formula	system	functional	remark	Ge-Cl distance at the transition state (a bond that the reaction forms) [Å]	Ge-Si distance at the transition state (a bond that the reaction breaks) [Å]	lower bound on the transition state's imaginary frequency [cm-1]
Si0.5Ge0.5(100)-(2×1), with one Cl on each dimer atom	etch step (*Si)GeCl3 + Cl(g) → *Si• + GeCl4(g) (Cl• breaking the last Ge-Si back bond, from the Ge side; once the site has reacted with 2 Cl2), at a site where one Ge atom starts bonded to Cl at 2.17, Cl at 2.17, Cl at 2.17, Si at 2.52 Å, 1.22 nm² cell	r²SCAN+rVV10	includes the strain of a crowded layer; one random arrangement of the alloy	2.72	2.64	158